Computed values

Within a mean-field microkinetic model on r2SCAN+rVV10//rev-vdW-DF2 (worse than guessing on published processes), Ru thermal ALD on Ru(101̄5) with Ru(TMM)(CO)₃ as the precursor and CH₃OH as the co-reactant (doses: 10 Pa for 2 s then 100 Pa for 10 s, with 5 s purges, tmm: trimethylenemethane) (remark: this model missed its lab check; every site acts as a step edge in the model; the precursor already loosens a ligand as it lands; the model has no sink for the precursor's carbon, so any that stays limits growth; no growth of Ru, with solid C favoured; that may be false, as this functional puts deposition too far uphill; not yet steady) is found to have a net Ru atom uptake per ALD cycle at 100 °C of 0.00 atoms/nm² and a net Ru atom uptake per ALD cycle at 200 °C of 0.00 atoms/nm².